First-principles data

gaseous NiHBr, name: bromohydridonickel / binary-encounter-Bethe (BEB) theory on Hartree-Fock orbitals with an ωB97M-V threshold (remark: not checked against measurements; Hartree-Fock's electronic state may differ from DFT's) / total electron-impact ionization cross section Q_ion(12 eV): 0.522 Å² / total electron-impact ionization cross section Q_ion(15 eV): 1.89 Å² / total electron-impact ionization cross section Q_ion(20 eV): 3.79 Å² / total electron-impact ionization cross section Q_ion(30 eV): 6.03 Å² / total electron-impact ionization cross section Q_ion(50 eV): 7.57 Å² / total electron-impact ionization cross section Q_ion(70 eV): 7.73 Å²
molybdenite (molybdenum disulfide) (P6_3/mmc, hexagonal), Mn atom occupying a Mo lattice site / HSE06 (remark: a charge may not be stable; this method missed its lab check) / lower end of the stable charge-state range: -2 e
W substituting for Ru at the Σ3 (112)[1-10] symmetric tilt grain boundary in RuAl with the CsCl structure, 1 solute atom per 0.87 nm² / RPBE (remark: not checked against measurements) / E_seg at the most stable segregation site, relative to a substitutional site in bulk RuAl (negative if bound): -0.66 eV
hydroxylated bixbyite-phase Y2O3(111) with 3.1 × 10¹⁴ bridging OH per cm², band of the O-H stretch of OH bonded to three Y (6 modes per cell), A_cell = 1.9 nm² / r2SCAN+rVV10 (remark: not checked against measurements) / IR intensity per cell with the field normal to the surface: 60 km/mol
Sn_W in W(110) (site depth 4.4 Å) / rev-vdW-DF2 / vertical offset of Sn above the highest atoms of the clean substrate: -4.42 Å / Sn displacement from the ideal lattice site: 0.00 Å / closest tin–tungsten contact distance: 2.81 Å / AIM atomic charge q_Sn: 0.01 e / max. host atom displacement: 0.09 Å
monoclinic zirconia, Os atom occupying a Zr lattice site, M_tot = 1 μ_B at q = -1, M_tot = 0 μ_B at q = -2 / HISS (remark: the carrier changes its orbital on the way; such barriers missed their lab check, and real ones can be far lower) / classical electron capture barrier at charge -1 from the configuration coordinate diagram: 0.00 eV / electron capture barrier from Marcus theory (initial charge state -1): 0.01 eV
CH3C(CH)OH adspecies on the Si termination of NiSi2(111) / rev-vdW-DF2 / nearest-neighbour C_ads–Si_surf distance: 1.84 Å / maximum C–H bond distance in the adsorbate: 1.10 Å / max. C-C bond length (adsorbate): 1.50 Å / C-O bond length of the adsorbed species: 1.35 Å / O-H bond length of the adsorbed species: 0.99 Å
Nb/1T-PtSe2 monolayer with one upper-face Se monovacancy (one Nb atom, no substrate) / rev-vdW-DF2 on r2SCAN+rVV10 geometries (remark: not checked against measurements; from below, a trap on the path costs more to leave; assumes that the spin changes freely) / ΔE‡ for downward passage through the sheet, relative to the landing site on the upper face: 2.87 eV / energy barrier for penetration through the sheet from below, measured from the landing site: 0.04 eV
charge-compensated La/Gd co-doped polar orthorhombic HfO2 (Pca2_1) with La on 6.25% and Gd on 6.25% of cation sites and vacancies on 3.12% of O sites, fully relaxed Hf28La2Gd2O62 supercell, one special quasi-random structure / HSE06 (remark: not checked against measurements; the polar phase is strongly distorted) / unit-cell dimension a: 5.257 Å / b-axis length: 5.108 Å / lattice parameter c: 5.150 Å
Ru(0001)-(2×2) with 0.25 ML of O in hcp sites, surface O atom (bonded to 3 Ru, and to Hf of the adsorbate; 0.1 Å above the adsorbate-free surface's top heavy atom) beside intact adsorbed HfCp2Cl2, adsorption density 0.99 nm⁻² / r2SCAN ΔSCF on r2SCAN+rVV10 geometries (remark: its lab check passed, but had no case like this) / binding energy Eb of the oxygen 1s level with respect to the Fermi energy after calibration to one experimental line: 530.53 eV
aniline adsorbed on diamond(100)-(2×1), with one H on each dimer atom, non-dissociative adsorption, θ = 0.99 nm⁻² / rev-vdW-DF2//r2SCAN+rVV10 (remark: not checked against measurements) / Ead (negative values indicate attraction to the surface): -0.43 eV
atomic N on bare alpha-MoO3(010), coverage 0.77 per nm², reacted: NO (with O from the surface, on Mo) / HSE06-D3//r2SCAN+rVV10 (remark: not checked against measurements; other products may be lower) / E_ads for reactive adsorption from the gas phase (negative if exothermic): -2.90 eV